DFT (r2SCAN) gives ordered Sn0.5Ge0.5O2 (#109) (absolute temperature 600 K) a cubic-to-harmonic force ratio in percent at classical thermal displacements of 17, a four-phonon scattering as a percentage of all scattering of heat-carrying phonons of 9 and a 100 × κC/(κP + κC) of 10.
r2SCAN+U gives Sr2Mn3O8 (#12) (absolute temperature 300 K) a cubic-to-harmonic force ratio in percent at classical thermal displacements of 14, a four-phonon scattering as a percentage of all scattering of heat-carrying phonons of 2 and a 100 × κC/(κP + κC) of 2.
DFT (r2SCAN) predicts that MgSnN2 (I-42d) (at 600 K) has a cubic-to-harmonic force ratio in percent at classical thermal displacements of 23, a four-phonon scattering as a percentage of all scattering of heat-carrying phonons of 6 and a 100 × κC/(κP + κC) of 1.
r2SCAN+rVV10 gives tetradymite (Bi2Te2S) (R-3m) (at 300 K) a cubic-to-harmonic force ratio in percent at classical thermal displacements of 19, a four-phonon scattering as a percentage of all scattering of heat-carrying phonons of 11 and a 100 × κC/(κP + κC) of 5.
DFT (r2SCAN) gives NaInSi2O6 clinopyroxene (absolute temperature 300 K) a cubic-to-harmonic force ratio in percent at classical thermal displacements of 14, a four-phonon scattering as a percentage of all scattering of heat-carrying phonons of 14 and a 100 × κC/(κP + κC) of 11.
r2SCAN+rVV10 predicts that AlSb (#136) (absolute temperature 300 K) has a cubic-to-harmonic force ratio in percent at classical thermal displacements of 18, a four-phonon scattering as a percentage of all scattering of heat-carrying phonons of 12 and a 100 × κC/(κP + κC) of 0.00.
DFT (r2SCAN) gives Sr2Ag(PO4)2 (#12) (absolute temperature 600 K) a cubic-to-harmonic force ratio in percent at classical thermal displacements of 21, a four-phonon scattering as a percentage of all scattering of heat-carrying phonons of 23 and a 100 × κC/(κP + κC) of 31.
r2SCAN+rVV10 predicts that Al2TeS2 (#109) (absolute temperature 600 K) has a cubic-to-harmonic force ratio in percent at classical thermal displacements of 24, a four-phonon scattering as a percentage of all scattering of heat-carrying phonons of 15 and a 100 × κC/(κP + κC) of 6.
r2SCAN+U predicts that Ba3Hf2VO9 (#12) (absolute temperature 600 K) has a cubic-to-harmonic force ratio in percent at classical thermal displacements of 20, a four-phonon scattering as a percentage of all scattering of heat-carrying phonons of 11 and a 100 × κC/(κP + κC) of 24.
DFT (r2SCAN) gives Nb5Si3 (#140) (absolute temperature 600 K) a cubic-to-harmonic force ratio in percent at classical thermal displacements of 15, a four-phonon scattering as a percentage of all scattering of heat-carrying phonons of 4 and a 100 × κC/(κP + κC) of 2.
r2SCAN+rVV10 gives Ag2MgSiTe4 (#121) (absolute temperature 300 K) a cubic-to-harmonic force ratio in percent at classical thermal displacements of 23, a four-phonon scattering as a percentage of all scattering of heat-carrying phonons of 28 and a 100 × κC/(κP + κC) of 10.
DFT (r2SCAN) gives Sc2S3 (C2/m) (at 600 K) a cubic-to-harmonic force ratio in percent at classical thermal displacements of 24, a four-phonon scattering as a percentage of all scattering of heat-carrying phonons of 8 and a 100 × κC/(κP + κC) of 13.
DFT (r2SCAN) gives rhombohedral ErOF (absolute temperature 600 K) a cubic-to-harmonic force ratio in percent at classical thermal displacements of 21, a four-phonon scattering as a percentage of all scattering of heat-carrying phonons of 10 and a 100 × κC/(κP + κC) of 15.
DFT (r2SCAN) gives Hf2Ni2InBi (#122) (absolute temperature 600 K) a cubic-to-harmonic force ratio in percent at classical thermal displacements of 18, a four-phonon scattering as a percentage of all scattering of heat-carrying phonons of 7 and a 100 × κC/(κP + κC) of 5.
DFT (r2SCAN) predicts that CaZn2N2 (#164) (absolute temperature 300 K) has a cubic-to-harmonic force ratio in percent at classical thermal displacements of 19, a four-phonon scattering as a percentage of all scattering of heat-carrying phonons of 7 and a 100 × κC/(κP + κC) of 3.
DFT (r2SCAN) gives MgPt3O6 (#65) (absolute temperature 300 K) a cubic-to-harmonic force ratio in percent at classical thermal displacements of 12, a four-phonon scattering as a percentage of all scattering of heat-carrying phonons of 7 and a 100 × κC/(κP + κC) of 1.
r2SCAN+U predicts that HoFeO3 (#62) (absolute temperature 300 K) has a cubic-to-harmonic force ratio in percent at classical thermal displacements of 14, a four-phonon scattering as a percentage of all scattering of heat-carrying phonons of 10 and a 100 × κC/(κP + κC) of 9.
r2SCAN+U predicts that ErCrO3 (Pnma) (at 300 K) has a cubic-to-harmonic force ratio in percent at classical thermal displacements of 14, a four-phonon scattering as a percentage of all scattering of heat-carrying phonons of 8 and a 100 × κC/(κP + κC) of 4.
DFT (r2SCAN) predicts that rhombohedral perovskite LaCuO3 (absolute temperature 600 K) has a cubic-to-harmonic force ratio in percent at classical thermal displacements of 23, a four-phonon scattering as a percentage of all scattering of heat-carrying phonons of 22 and a 100 × κC/(κP + κC) of 28.
r2SCAN+U gives AlVSbO6 (#102) (absolute temperature 600 K) a cubic-to-harmonic force ratio in percent at classical thermal displacements of 17, a four-phonon scattering as a percentage of all scattering of heat-carrying phonons of 5 and a 100 × κC/(κP + κC) of 8.
DFT (r2SCAN) gives PtSnO4 (#109) (absolute temperature 300 K) a cubic-to-harmonic force ratio in percent at classical thermal displacements of 13, a four-phonon scattering as a percentage of all scattering of heat-carrying phonons of 16 and a 100 × κC/(κP + κC) of 2.
r2SCAN+rVV10 gives CaAl4Te7 (#31) (absolute temperature 300 K) a cubic-to-harmonic force ratio in percent at classical thermal displacements of 19, a four-phonon scattering as a percentage of all scattering of heat-carrying phonons of 8 and a 100 × κC/(κP + κC) of 7.
r2SCAN+rVV10 gives CaYbInS4 (#62) (absolute temperature 300 K) a cubic-to-harmonic force ratio in percent at classical thermal displacements of 21, a four-phonon scattering as a percentage of all scattering of heat-carrying phonons of 9 and a 100 × κC/(κP + κC) of 4.
DFT (r2SCAN) gives MgScGaO4 (#74) (absolute temperature 600 K) a cubic-to-harmonic force ratio in percent at classical thermal displacements of 23, a four-phonon scattering as a percentage of all scattering of heat-carrying phonons of 7 and a 100 × κC/(κP + κC) of 6.
DFT (r2SCAN) gives spinel MnSc2Se4 (absolute temperature 600 K) a cubic-to-harmonic force ratio in percent at classical thermal displacements of 29, a four-phonon scattering as a percentage of all scattering of heat-carrying phonons of 15 and a 100 × κC/(κP + κC) of 9.
r2SCAN+U predicts that Fe5O8 (#12) (absolute temperature 300 K) has a cubic-to-harmonic force ratio in percent at classical thermal displacements of 16, a four-phonon scattering as a percentage of all scattering of heat-carrying phonons of 6 and a 100 × κC/(κP + κC) of 8.
DFT (r2SCAN) predicts that wurtzite GaN (P63mc) (at 300 K) has a cubic-to-harmonic force ratio in percent at classical thermal displacements of 14, a four-phonon scattering as a percentage of all scattering of heat-carrying phonons of 6 and a 100 × κC/(κP + κC) of 0.00.
r2SCAN+U predicts that FeVO4 (#63) (absolute temperature 600 K) has a cubic-to-harmonic force ratio in percent at classical thermal displacements of 21, a four-phonon scattering as a percentage of all scattering of heat-carrying phonons of 10 and a 100 × κC/(κP + κC) of 11.
DFT (r2SCAN) gives rhombohedral DyOF (absolute temperature 300 K) a cubic-to-harmonic force ratio in percent at classical thermal displacements of 15, a four-phonon scattering as a percentage of all scattering of heat-carrying phonons of 5 and a 100 × κC/(κP + κC) of 4.
DFT (r2SCAN) predicts that BiAlO3 (#26) (absolute temperature 300 K) has a cubic-to-harmonic force ratio in percent at classical thermal displacements of 13, a four-phonon scattering as a percentage of all scattering of heat-carrying phonons of 18 and a 100 × κC/(κP + κC) of 11.
r2SCAN+U gives monoclinic NaMnO2 (absolute temperature 300 K) a cubic-to-harmonic force ratio in percent at classical thermal displacements of 16, a four-phonon scattering as a percentage of all scattering of heat-carrying phonons of 16 and a 100 × κC/(κP + κC) of 2.
r2SCAN+rVV10 predicts that MnGe2Se4 (R-3m) (at 600 K) has a cubic-to-harmonic force ratio in percent at classical thermal displacements of 29, a four-phonon scattering as a percentage of all scattering of heat-carrying phonons of 18 and a 100 × κC/(κP + κC) of 8.